Simulation summary

Task: estimate the PET-OMat-S (machine-learned potential) result for V8NiPd (Cmmm).
Answer: Hill-averaged shear modulus GH 42.30 GPa, E_VRH 117.6 GPa, highest phonon frequency at q = 0 for the cell used in the calculation 292.4 cm⁻¹, polycrystalline Poisson's ratio ν (Hill average) 0.390, longitudinal sound speed in the polycrystalline material 5.755 km/s and S-wave velocity of the polycrystalline material 2.445 km/s

Task: estimate the SevenNet-l3i5 (machine-learned potential) result for MnGa2S2Se2 (P1).
Answer: Hill-averaged shear modulus GH 17.64 GPa, E_VRH 45.82 GPa, polycrystalline Poisson's ratio ν (Hill average) 0.299, longitudinal sound speed in the polycrystalline material 3.871 km/s, S-wave velocity of the polycrystalline material 2.074 km/s and elastic Debye temperature θD 238.8 K

Task: estimate the SevenNet-l3i5 (machine-learned potential) result for Nb2TiMo4 (R3m).
Answer: Hill-averaged shear modulus GH 37.40 GPa, E_VRH 105.9 GPa, C11 261.4 GPa, C12 190.6 GPa, C13 180.5 GPa and C33 256.6 GPa

Task: estimate the PET-OMAD-S+D3(BJ) (machine-learned potential) result for HfSiC2 (P6_3mc).
Answer: Hill-averaged shear modulus GH 59.11 GPa, E_VRH 159.5 GPa, C11 287.0 GPa, C12 109.3 GPa, C13 130.3 GPa and C33 272.6 GPa

Task: estimate the PET-OMat-S (machine-learned potential) result for MgCdO2 (R3m).
Answer: Hill-averaged shear modulus GH 32.21 GPa, E_VRH 87.09 GPa, C11 142.2 GPa, C12 67.21 GPa, C13 69.04 GPa and C33 196.7 GPa

Q: What does PET-OMat-S (machine-learned potential) give for HfMoGe4 (C2/m)?
A: The Hill-averaged shear modulus GH is 88.95 GPa, the E_VRH is 215.5 GPa, the polycrystalline Poisson's ratio ν (Hill average) is 0.211, the longitudinal sound speed in the polycrystalline material is 5.094 km/s, the S-wave velocity of the polycrystalline material is 3.082 km/s and the elastic Debye temperature θD is 396.8 K.

Task: estimate the SevenNet-0 (machine-learned potential) result for AgCuAl2 (Cm).
Answer: Hill-averaged shear modulus GH 17.98 GPa, E_VRH 51.15 GPa, polycrystalline Poisson's ratio ν (Hill average) 0.423, longitudinal sound speed in the polycrystalline material 4.671 km/s, S-wave velocity of the polycrystalline material 1.708 km/s and elastic Debye temperature θD 233.2 K

Task: estimate the PET-OMAD-S (machine-learned potential) result for Ga3Al2AsN2P2 (Cm).
Answer: Hill-averaged shear modulus GH 56.46 GPa, E_VRH 143.5 GPa, polycrystalline Poisson's ratio ν (Hill average) 0.271, Vickers hardness (empirical model) 8.525 GPa, longitudinal sound speed in the polycrystalline material 6.427 km/s and S-wave velocity of the polycrystalline material 3.602 km/s